Calculated properties

| Compound | System | Method | Remark | Result |
|---|---|---|---|---|
| amorphous SiO$_{2}$ with 4.1 OH/nm² | methoxo(methyl)bis(methylcyclopentadienyl)hafnium adsorbed on a full inhibitor layer of butylphosphonic acid (bound by BuPO3H2 + OH* → PC4H10O3* + H2O; 3.4 per nm²), less one molecule per cell,, 1.45 nm² supercell | transition-state theory on optB88-vdW//r2SCAN+rVV10 | not checked against measurements; a better pose may have been missed; one patch of a glass that a learned potential made; the slab has a lower form; with estimated vibrations | Arrhenius activation energy for molecular desorption (250 °C) 1.17 eV; base-10 logarithm of the rate constant for desorption of the intact molecule in s⁻¹ at 150 °C 4.8; base-10 logarithm of the rate constant for desorption of the intact molecule in s⁻¹ at 250 °C 7.5; base-10 logarithm of the rate constant for desorption of the intact molecule in s⁻¹ at 350 °C 9.3 |
| bare copper(111) | tetrakis(ethylmethylamido)hafnium adsorbed on a full inhibitor layer of pyridine (bound by pyridine → C5H4N* + ½ H2; 4.7 per nm²), less one molecule per cell,, 1.48 nm² supercell | transition-state theory on r2SCAN+rVV10 | not checked against measurements; with estimated vibrations | Arrhenius activation energy for molecular desorption (250 °C) 1.02 eV; log10 of the desorption prefactor of the molecularly adsorbed species in s⁻¹ at 250 °C 20.4; base-10 logarithm of the rate constant for desorption of the intact molecule in s⁻¹ at 150 °C 8.2; base-10 logarithm of the rate constant for desorption of the intact molecule in s⁻¹ at 250 °C 10.6; base-10 logarithm of the rate constant for desorption of the intact molecule in s⁻¹ at 350 °C 12.1 |
| hydroxyl-covered hexagonal La$_{2}$O$_{3}$(0001) (OH coverage 10.0 nm⁻²) | HfCl4 adsorbed, 1.20 nm² supercell | transition-state theory on r2SCAN+rVV10 | not checked against measurements; includes a rearrangement of the surface; the slab has a lower form; the surface has many forms, and lower ones may exist | Arrhenius activation energy for molecular desorption (250 °C) 3.82 eV; log10 of the desorption prefactor of the molecularly adsorbed species in s⁻¹ at 250 °C 19.0; base-10 logarithm of the rate constant for desorption of the intact molecule in s⁻¹ at 150 °C -26.5; base-10 logarithm of the rate constant for desorption of the intact molecule in s⁻¹ at 250 °C -17.8; base-10 logarithm of the rate constant for desorption of the intact molecule in s⁻¹ at 350 °C -11.9; base-10 logarithm of the rate constant for desorption of the intact molecule in s⁻¹ at 450 °C -7.7 |
| bare tungsten(110) | MoOF4 adsorbed on a full inhibitor layer of bis(dimethylamino)dimethylsilane (bound by SiMe2(NMe2)2 → SiC4H12N* + C2H6N*; 1.3 per nm²), 1.48 nm² supercell | transition-state theory on r2SCAN+rVV10 | not checked against measurements; with estimated vibrations | Arrhenius activation energy for molecular desorption (400 °C) 1.62 eV; log10 of the desorption prefactor of the molecularly adsorbed species in s⁻¹ at 400 °C 17.7; base-10 logarithm of the rate constant for desorption of the intact molecule in s⁻¹ at 250 °C 2.0; base-10 logarithm of the rate constant for desorption of the intact molecule in s⁻¹ at 400 °C 5.6; base-10 logarithm of the rate constant for desorption of the intact molecule in s⁻¹ at 550 °C 7.7 |
| 2×1 reconstruction of Si(100) with one OH and one H coadsorbed on each dimer and OH at the same end of every dimer in a row | MoO2Cl2 adsorbed, 1.18 nm² supercell | transition-state theory on rev-vdW-DF2//r2SCAN+rVV10 | not checked against measurements | Arrhenius activation energy for molecular desorption (250 °C) 0.72 eV; base-10 logarithm of the rate constant for desorption of the intact molecule in s⁻¹ at 150 °C 9.5; base-10 logarithm of the rate constant for desorption of the intact molecule in s⁻¹ at 250 °C 11.1; base-10 logarithm of the rate constant for desorption of the intact molecule in s⁻¹ at 350 °C 12.2; base-10 logarithm of the rate constant for desorption of the intact molecule in s⁻¹ at 450 °C 13.0 |
| OH-covered Cu$_{2}$O(100) (5.6 bridging OH per nm²), a model for native Cu oxide | H2O adsorbed on a full inhibitor layer of butanethiol (bound by BuSH + OH* → C4H9S* + H2O; 5.6 per nm²), 1.43 nm² supercell | transition-state theory on HSE06-D3(BJ)//r2SCAN+rVV10 | r2SCAN+rVV10 missed its lab check on layers' densities and losses | Arrhenius activation energy for molecular desorption (250 °C) 0.02 eV; base-10 logarithm of the rate constant for desorption of the intact molecule in s⁻¹ at 150 °C 12.8; base-10 logarithm of the rate constant for desorption of the intact molecule in s⁻¹ at 250 °C 12.9; base-10 logarithm of the rate constant for desorption of the intact molecule in s⁻¹ at 350 °C 12.9; base-10 logarithm of the rate constant for desorption of the intact molecule in s⁻¹ at 450 °C 12.9 |
| amorphous Si$_{3}$N$_{4}$ with 4.3×10¹⁴ cm⁻² NH$_{2}$ and 4.3×10¹⁴ cm⁻² NH | bis(ethylcyclopentadienyl)ruthenium adsorbed on a full inhibitor layer of acetylacetone (enol) (bound by Hacac + NH2* → C5H7O2* + NH3; 3.4 per nm²), less one molecule per cell,, 1.16 nm² supercell | transition-state theory on r2SCAN+rVV10 | not checked against measurements; one patch of a glass that a learned potential made; the slab has a lower form; with estimated vibrations | Arrhenius activation energy for molecular desorption (250 °C) 0.73 eV; log10 of the desorption prefactor of the molecularly adsorbed species in s⁻¹ at 250 °C 18.2; base-10 logarithm of the rate constant for desorption of the intact molecule in s⁻¹ at 150 °C 9.5; base-10 logarithm of the rate constant for desorption of the intact molecule in s⁻¹ at 250 °C 11.2; base-10 logarithm of the rate constant for desorption of the intact molecule in s⁻¹ at 350 °C 12.3 |
| amorphous HfO2 with 6.7 OH per nm² | tetrakis(dimethylamido)hafnium adsorbed on a full inhibitor layer of bis(dimethylamino)dimethylsilane (bound by SiMe2(NMe2)2 + H* → SiC4H12N* + C2H7N; 1.7 per nm²), less one molecule per cell,, 1.19 nm² cell | transition-state theory on r2SCAN+rVV10 | not checked against measurements; one patch of a glass that a learned potential made; with estimated vibrations | Arrhenius activation energy for molecular desorption (250 °C) 1.34 eV; log10 of the desorption prefactor of the molecularly adsorbed species in s⁻¹ at 250 °C 19.1; base-10 logarithm of the rate constant for desorption of the intact molecule in s⁻¹ at 150 °C 3.1; base-10 logarithm of the rate constant for desorption of the intact molecule in s⁻¹ at 250 °C 6.2; base-10 logarithm of the rate constant for desorption of the intact molecule in s⁻¹ at 350 °C 8.2 |
| bare (100) face of TiN | MoOCl4 adsorbed on a full inhibitor layer of ethanol (bound by EtOH → C2H5O* + ½ H2; 6.7 per nm²), less one molecule per cell,, 1.78 nm² supercell | transition-state theory on optB88-vdW//r2SCAN+rVV10 | not checked against measurements; with estimated vibrations | Arrhenius activation energy for molecular desorption (400 °C) 2.39 eV; base-10 logarithm of the rate constant for desorption of the intact molecule in s⁻¹ at 250 °C -4.2; base-10 logarithm of the rate constant for desorption of the intact molecule in s⁻¹ at 400 °C 1.0; base-10 logarithm of the rate constant for desorption of the intact molecule in s⁻¹ at 550 °C 4.2 |
| amorphous TiO$_{2}$ with 4.1 OH/nm² | MoO2Cl2 adsorbed on a full inhibitor layer of trimethoxy(propyl)silane (bound by Si(nPr)(OMe)3 + H* → SiC5H13O2* + CH4O; 2.0 per nm²), less one molecule per cell,, 1.46 nm² supercell | transition-state theory on HSE06-D3(BJ)//r2SCAN+rVV10 | not checked against measurements; one patch of a glass that a learned potential made; with estimated vibrations | Arrhenius activation energy for molecular desorption (400 °C) 1.46 eV; base-10 logarithm of the rate constant for desorption of the intact molecule in s⁻¹ at 250 °C 3.4; base-10 logarithm of the rate constant for desorption of the intact molecule in s⁻¹ at 400 °C 6.6; base-10 logarithm of the rate constant for desorption of the intact molecule in s⁻¹ at 550 °C 8.5 |
| amorphous Al$_{2}$O$_{3}$ with 7.2 OH/nm² | bis(cyclopentadienyl)dihydridomolybdenum adsorbed on a full inhibitor layer of aniline (bound by aniline + OH* → C6H6N* + H2O; 4.5 per nm²), less one molecule per cell,, 1.11 nm² supercell | transition-state theory on r2SCAN+rVV10 | not checked against measurements; one patch of a glass that a learned potential made; the slab has a lower form; with estimated vibrations | Arrhenius activation energy for molecular desorption (250 °C) 0.56 eV; log10 of the desorption prefactor of the molecularly adsorbed species in s⁻¹ at 250 °C 17.0; base-10 logarithm of the rate constant for desorption of the intact molecule in s⁻¹ at 150 °C 10.3; base-10 logarithm of the rate constant for desorption of the intact molecule in s⁻¹ at 250 °C 11.6; base-10 logarithm of the rate constant for desorption of the intact molecule in s⁻¹ at 350 °C 12.5 |
| amorphous Ta$_{2}$O$_{5}$ with 4.7 OH/nm² | H2 adsorbed on a full inhibitor layer of butylphosphonic acid (bound by BuPO3H2 + OH* → PC4H10O3* + H2O; 4.7 per nm²), 1.27 nm² supercell | transition-state theory on ωB97M-V//r2SCAN+rVV10 | r2SCAN+rVV10 missed its lab check on layers' densities and losses; one patch of a glass that a learned potential made; the reference surface relaxed to a lower form; the slab has a lower form | Arrhenius activation energy for molecular desorption (250 °C) 0.09 eV; base-10 logarithm of the rate constant for desorption of the intact molecule in s⁻¹ at 150 °C 12.3; base-10 logarithm of the rate constant for desorption of the intact molecule in s⁻¹ at 250 °C 12.5; base-10 logarithm of the rate constant for desorption of the intact molecule in s⁻¹ at 350 °C 12.7; base-10 logarithm of the rate constant for desorption of the intact molecule in s⁻¹ at 450 °C 12.7 |
| bare Mo(110) | MoO2Cl2 adsorbed on a full inhibitor layer of thiophene (bound by thiophene → C4H4S*; 2.6 per nm²), less one molecule per cell,, 1.54 nm² cell | transition-state theory on r2SCAN+rVV10 | not checked against measurements; with estimated vibrations | Arrhenius activation energy for molecular desorption (400 °C) 5.39 eV; log10 of the desorption prefactor of the molecularly adsorbed species in s⁻¹ at 400 °C 18.2; base-10 logarithm of the rate constant for desorption of the intact molecule in s⁻¹ at 250 °C -33.8; base-10 logarithm of the rate constant for desorption of the intact molecule in s⁻¹ at 400 °C -22.2; base-10 logarithm of the rate constant for desorption of the intact molecule in s⁻¹ at 550 °C -14.8 |
| amorphous Si2N2O with 1.7 NH2, 3.4 OH and 3.4 NH per nm² | aniline adsorbed, 1.18 nm² cell | transition-state theory on r2SCAN+rVV10 | not checked against measurements; one patch of a glass that a learned potential made; the slab has a lower form | Arrhenius activation energy for molecular desorption (250 °C) 0.73 eV; log10 of the desorption prefactor of the molecularly adsorbed species in s⁻¹ at 250 °C 17.2; base-10 logarithm of the rate constant for desorption of the intact molecule in s⁻¹ at 150 °C 8.5; base-10 logarithm of the rate constant for desorption of the intact molecule in s⁻¹ at 250 °C 10.2; base-10 logarithm of the rate constant for desorption of the intact molecule in s⁻¹ at 350 °C 11.3; base-10 logarithm of the rate constant for desorption of the intact molecule in s⁻¹ at 450 °C 12.1 |
| bare C54-TiSi2(001) | tetrakis(tert-butoxo)hafnium adsorbed, 1.57 nm² cell | transition-state theory on rev-vdW-DF2//r2SCAN+rVV10 | not checked against measurements; the slab has a lower form | Arrhenius activation energy for molecular desorption (250 °C) 3.15 eV; base-10 logarithm of the rate constant for desorption of the intact molecule in s⁻¹ at 150 °C -13.0; base-10 logarithm of the rate constant for desorption of the intact molecule in s⁻¹ at 250 °C -5.8; base-10 logarithm of the rate constant for desorption of the intact molecule in s⁻¹ at 350 °C -1.0; base-10 logarithm of the rate constant for desorption of the intact molecule in s⁻¹ at 450 °C 2.5 |
| bare Ru(0001) | HCOOH adsorbed, 1.01 nm² cell | transition-state theory on r2SCAN+rVV10 | - | Arrhenius activation energy for molecular desorption (250 °C) 0.94 eV; log10 of the desorption prefactor of the molecularly adsorbed species in s⁻¹ at 250 °C 16.7; base-10 logarithm of the rate constant for desorption of the intact molecule in s⁻¹ at 150 °C 5.4; base-10 logarithm of the rate constant for desorption of the intact molecule in s⁻¹ at 250 °C 7.6; base-10 logarithm of the rate constant for desorption of the intact molecule in s⁻¹ at 350 °C 9.0; base-10 logarithm of the rate constant for desorption of the intact molecule in s⁻¹ at 450 °C 10.0 |